With r2SCAN (VASP), we obtain for interstitial C at the intrinsic stacking fault on (111) in Ag in Fm-3m (relative to its lowest site in the bulk) (remark: not checked against measurements) a segregation energy at a site with 6 silver neighbours, 0.0 Å from the fault centre of -0.181 eV, a segregation energy at a site with 6 silver neighbours, 2.4 Å from the fault centre of -0.089 eV and a segregation energy at a site with 6 silver neighbours, 4.8 Å from the fault centre of 0.001 eV.
With ωB97M(2)//PBE0-D3(BJ), we obtain for the gas-phase reaction Ir(EtCp)(C2H4)2 + H2 → IrH(C2H4)2 + EtCpH (remark: not checked against measurements) an enthalpy change of the reaction at 298 K of 228.4 kJ mol⁻¹.
With rev-vdW-DF2, we obtain for the reaction CCF2* → CCF* + F* on Ir(111) (remark: not checked against measurements) a reaction energy with each species adsorbed separately of 0.75 eV.
With hybrid DFT (HSE06), we obtain for an O vacancy near the interface of SiO2 on 4H-SiC(1-100) (5.5 Å into the amorphous SiO2 from interface 2, at a site bonded to 2 Si) (remark: one site in one model; this method missed its lab check; includes rebonding) an offset ΔQ of the potential energy minima in the configuration coordinate diagram, +2/0 of 9.8 amu^½ Å.
With r2SCAN+rVV10, we obtain for InMe3 adsorbed on Si(100)-(2×1), with one H on each dimer atom (coverage 0.85 per nm², reacted: split into InCH3 (on Si) and 2 × CH3 (on Si), 2 In-C bonds opened) (remark: not checked against measurements; other products may be lower) an E<sub>ads</sub> for reactive adsorption from the gas phase (negative if exothermic) of -1.52 eV.
Calculations on the Langmuir–Hinshelwood step SiF* + H* → HF* + Si* on Si-terminated TaSi<sub>2</sub>(10-12) with r2SCAN+rVV10//rev-vdW-DF2 (remark: not checked against measurements) yield a reaction energy with each species adsorbed separately of 1.80 eV.
Calculations on P21/c ZrO<sub>2</sub> with 3.12% of the cations replaced by Mg, charge-balanced by O vacancies at 1.56% site concentration (clamped to the polar phase's (001) plane at +1% biaxial strain, in its own lowest orientation, one quasi-random Zr31MgO63 cell) with r2SCAN+rVV10 yield a CN_eff(Mg) of 5.7, an average bond length of Mg of 2.121 Å, a CN_eff(Zr) of 6.7, an average bond length of Zr of 2.146 Å, a CN_eff(O) of 3.4 and an average bond length of O of 2.146 Å.
With detailed balance with unit sticking on optB88-vdW//rev-vdW-DF2, we obtain for (CH<sub>3</sub>)<sub>3</sub>CNH<sub>2</sub> adsorbate on Mo<sub>5</sub>Si<sub>3</sub>(110), Si-terminated (remark: the same calculation in rev-vdW-DF2 missed its lab check on binding energies) a desorption rate constant at 200 °C, log10(k/s⁻¹) of 6.5, a desorption rate constant at 300 °C, log10(k/s⁻¹) of 8.3 and a desorption rate constant at 400 °C, log10(k/s⁻¹) of 9.6.
With r2SCAN+rVV10, we obtain for the band of the O-H stretch of hydrogen-bonded OH bonded to Si (the lower in wavenumber of 2 such; one mode per cell) at the reacting site before the step O-H* + SiH3(NiPr2) → O-SiH3* + HNiPr2 on amorphous SiO2 with 4.1 OH per nm² (1.5 nm² cell) (remark: one small patch, and a learned potential made the glass) a mean bond length ⟨r⟩ of the stretching bonds of 0.973 Å, a bond-parallel Cartesian force constant k<sub>∥</sub> between the two bonded atoms of 42.7 eV/Å² and a H-bond contact distance between H and O of 1.70 Å.
With r2SCAN+rVV10, we obtain for monoclinic (P21/c) HfO<sub>2</sub> where Al and Y occupy 6.25% and 6.25% of the cation sites and compensating vacancies occupy 3.12% of the O sites (stress-free, one quasi-random Hf28Al2Y2O62 cell) (remark: not checked against measurements) a bulk modulus (Voigt–Reuss–Hill average) of 182 GPa and a polycrystalline shear modulus in the Hill approximation of 92 GPa.
With DFT-LDA, we obtain for In-substituted wurtzite AlN (8.33% cation-site substitution) ((0001) film at 0% biaxial strain, one quasi-random Al44In4N48 cell) (remark: not checked against measurements) a piezoelectrically stiffened longitudinal sound velocity along the c axis of 10.14 km/s.
With r2SCAN on HSE06 geometries, we obtain for Hf-site Si (Si<sub>Hf</sub>) in ordered Hf<sub>0.5</sub>Zr<sub>0.5</sub>O<sub>2</sub> in Pc, No. 7 (polar orthorhombic phase, Hf and Zr in alternate (001) planes, charge +1, spin 1/2, about C1 symmetry, nucleus: O with 1 Si at 1.62 Å, 1 Zr at 2.33 Å and 1 Hf at 2.35 Å, 2.95 Å from the atom with the most spin) (remark: in a test radical the isotropic part was over 25% off the all-electron value) an isotropic hyperfine interaction with the oxygen-17 nucleus of -4.10 MHz and an axial component of the ¹⁷O hyperfine tensor, (A∥ − A<sub>iso</sub>)/2 of -2.98 MHz.
Calculations on a triangular 10-atom Ru island on the (0001) surface of Ru in P63/mmc (unreconstructed, one layer high on the crystal's own sites, 6×6 cell, bounded by B steps (triangular microfacets)) with DFT (PBEsol) yield a WF of 4.67 eV.
Calculations on the ligand transfer F* + Hacac → acac* + HF, which hands acac to a top Zr atom (originally bonded to 5 F and 3 O) on fluorinated m-ZrO<sub>2</sub>(-111) with 18.0 F/nm² (1.33 nm² cell) with transition-state theory on RPBE//r2SCAN+rVV10 (remark: r2SCAN+rVV10 missed its lab check on barriers; the barrier may be largely the molecule's release from another site; the products lie above the transition state; the starting site has a lower form; the surface is metastable, as it has a lower form) yield a log10 of the rate per empty site in s⁻¹ for gas-phase reactant at 1 Torr crossing the barrier at 150 °C of -22.0, a log10 of the rate per empty site in s⁻¹ for gas-phase reactant at 1 Torr crossing the barrier at 250 °C of -18.0 and a log10 of the rate per empty site in s⁻¹ for gas-phase reactant at 1 Torr crossing the barrier at 350 °C of -15.2.
Calculations on the reaction Si<sub>2</sub>Cl<sub>6</sub>(g) + e⁻ → Si(SiCl<sub>3</sub>)Cl<sub>2</sub>⁺(g) + Cl⁻(g) + e⁻ with r2SCAN-D4//ωB97X-D3(BJ) (remark: not checked against measurements) yield a reaction threshold energy from thermochemistry at 0 K of 8.55 eV.
Calculations on an Al atom (bonded to 4 O at 1.70 to 1.79 Å; 5.5 Å into the amorphous Al2O3 from the interface) in a stack of non-crystalline Al<sub>2</sub>O<sub>3</sub> layer over a non-crystalline InGaZn<sub>4</sub>O<sub>7</sub> underlayer with r2SCAN ΔSCF on HSE06 geometries (remark: atoms' shifts narrowly missed their lab check; one small model of the interface; the frozen core made Al's shifts 12% off in test molecules) yield an aluminum 2p binding energy minus its average over the interior of the amorphous Al<sub>2</sub>O<sub>3</sub> layer of -0.41 eV.